Computed values

We ran GGA-PBEsol on Ge3Ta4V (space group I4/mcm) and found that its DOS within ~0.4 eV of E_F is 0.552 states/eV per atom, its polycrystalline shear modulus in the Voigt-Reuss-Hill approximation is 111.3 GPa, its Young's modulus E in the Hill approximation is 284.0 GPa, its elastic tensor component C11 is 388.9 GPa, its elastic tensor component C12 is 152.1 GPa and its elastic tensor component C13 is 112.5 GPa.
When C3GeSi3Sn (space group P3m1) is calculated with r2SCAN+SOC, the DOS within ~0.4 eV of E_F is 0.115 states/eV per atom.
We ran HSE on Al2C2CrZr3 (space group P3m1) and found that its DOS within ~0.4 eV of E_F is 0.267 states/eV per atom, its spin polarization P close to the Fermi level is -6.05 % and its largest local magnetic moment (spin contribution) is 2.489 μ_B.
We ran GGA-PBEsol on a Be dopant on an Ag site in alpha′-Ag3In (space group Pm-3m) (1 of 24 replaced) and found that its DOS within ~0.4 eV of E_F is 0.297 states/eV per atom.
We ran GGA-PBEsol on a neutral Al self-interstitial in AlCTi3 (space group Cmcm) (30 atoms per supercell) and found that its DOS within ~0.4 eV of E_F is 0.675 states/eV per atom.
We ran HSE on Mo substituting for Au in L10 AuCu (space group P4/mmm) (1 in 16) and found that its DOS within ~0.4 eV of E_F is 0.266 states/eV per atom.
When AgGaZn (space group I4mm) is calculated with r2SCAN+SOC, the DOS within ~0.4 eV of E_F is 0.230 states/eV per atom.
When a C dopant on an O site in rutile IrO2 (6.25% C-doped) is calculated with r²SCAN, the DOS within ~0.4 eV of E_F is 0.446 states/eV per atom.
When F6WZn (space group R-3) is calculated with LDA+U, the DOS within ~0.4 eV of E_F is 1.010 states/eV per atom.
We ran GGA-PBEsol on a neutral Zn vacancy (14-fold site) in Cu2TaZn3 (space group P4/mmm) (24 atoms per supercell) and found that its DOS within ~0.4 eV of E_F is 0.395 states/eV per atom.
When a neutral Zn-on-Ga antisite defect (site 2 of 2) in Ga4Mg5Zn (space group P4/mmm) (40 atoms per supercell) is calculated with HSEsol, the DOS within ~0.4 eV of E_F is 0.306 states/eV per atom.
When a Zn dopant on an Al site (8-fold site) in Al3BaGa4 (space group P4/mmm) (16.7% Zn-doped) is calculated with r²SCAN (remark: doubtful: the k-mesh, or the interpolation on it, may be too coarse), the DOS within ~0.4 eV of E_F is 0.233 states/eV per atom.
When Hf3S4Se4V (space group Pm) is calculated with LDA, the DOS within ~0.4 eV of E_F is 0.363 states/eV per atom, the spin polarization P close to the Fermi level is 61.79 % and the largest local magnetic moment (spin contribution) is 1.051 μ_B.
When AgAl3Ti2 (space group P3m1) is calculated with GGA-PBEsol, the DOS within ~0.4 eV of E_F is 0.705 states/eV per atom.
When a neutral Y interstitial in YPd5Te (space group P4/mmm) (28-atom cell) is calculated with HSEsol, the DOS within ~0.4 eV of E_F is 0.256 states/eV per atom.
When P substituting for B (site 1 of 3) in YB4 (space group P4/mbm) (1 in 32) is calculated with mBEEF, the DOS within ~0.4 eV of E_F is 0.123 states/eV per atom.
We ran r²SCAN on a P dopant on a C site (site 2 of 3) in C3Hf4N4Zr3 (space group Cm) (1 of 9 replaced) and found that its DOS within ~0.4 eV of E_F is 0.246 states/eV per atom.
We ran LDA on a Na dopant on a Ca site in Ca3InO (space group Pm-3m) (16.7% Na-doped) and found that its DOS within ~0.4 eV of E_F is 0.511 states/eV per atom.
We ran PBEsol+U on a neutral Ga vacancy (6-fold site) in Ga5O8Zn (space group I-4m2) (28 atoms per supercell) and found that its DOS within ~0.4 eV of E_F is 0.338 states/eV per atom.
When a Ta dopant on a Ti site (site 1 of 3) in Ni2P3Ti4 (space group Amm2) (1 of 16 replaced) is calculated with GGA-PBEsol, the DOS within ~0.4 eV of E_F is 0.562 states/eV per atom.
We ran N12 on a neutral Ga-on-Al antisite defect in AlGa5Sc2 (space group Pbam) (32 atoms per supercell) and found that its DOS within ~0.4 eV of E_F is 0.380 states/eV per atom.
When a Se dopant on an O site (site 3 of 3) in Ca6FO5 (space group C2/m) (1 of 15 replaced) is calculated with LDA, the DOS within ~0.4 eV of E_F is 0.204 states/eV per atom.
We ran GAM on a Nb dopant on a Sc site in PdRuSc2 (space group P4/mmm) (1 of 16 replaced) and found that its DOS within ~0.4 eV of E_F is 0.489 states/eV per atom.
We ran WC on Cu8PdSc3 (space group P3m1) and found that its DOS within ~0.4 eV of E_F is 0.611 states/eV per atom.
We ran HSE on Ba2Cu4Ge3Sn (space group P-4m2) and found that its DOS within ~0.4 eV of E_F is 0.420 states/eV per atom.
We ran HSE on Ga substituting for Au (next to 12 Au) in RhAu7 (space group Fm-3m) (1 in 28) and found that its DOS within ~0.4 eV of E_F is 0.387 states/eV per atom.
When a Sc dopant on an Y site in Al11RuY (space group C2/m) (1 of 4 replaced) is calculated with GGA-PBEsol, the DOS within ~0.4 eV of E_F is 0.432 states/eV per atom.
We ran HSE on Mg3Pt2Sn2 (space group P63/mmc) and found that its DOS within ~0.4 eV of E_F is 0.265 states/eV per atom.
When Ti substituting for Sc (site 2 of 3) in Sc3HfC2Sb2 (space group P3m1) (1 in 12) is calculated with HSE, the DOS within ~0.4 eV of E_F is 0.389 states/eV per atom.
When MoNbO5 (space group P4/nmm) is calculated with MS0, the DOS within ~0.4 eV of E_F is 0.326 states/eV per atom.
We ran GGA-PBEsol on Ti2WTa2C5 (space group R3m) and found that its DOS within ~0.4 eV of E_F is 0.308 states/eV per atom.
When Ge3Mo2SiTa4Zr2 (space group C2) is calculated with GGA-PBEsol, the DOS within ~0.4 eV of E_F is 0.700 states/eV per atom and the ΔE_mix vs. Fmm2 ZrTa2MoSi2 and Fmm2 ZrTa2MoGe2 is 0.984 meV/atom.